formula & case & theory & remark & isotropic 14N hyperfine splitting constant of the atom bearing the most spin density, in the 0 charge state [MHz] \\
\hline
a Ga vacancy near the interface of Al2SiO5 on GaN(0001) & 4.1 Å into the GaN from interface 2, the N face, (000-1), of GaN against Al2SiO5, at a site bonded to 4 N & HSE06 hybrid DFT & one site in one model; this method missed its lab check & 11.8 \\